First-principles data

crystal; space group; theory; band gap by r2SCANh [eV]; excess of the least direct gap over the band gap by r2SCANh [eV]
CaMo2O4; Fd-3m; r2SCANh; 2.77; 0.04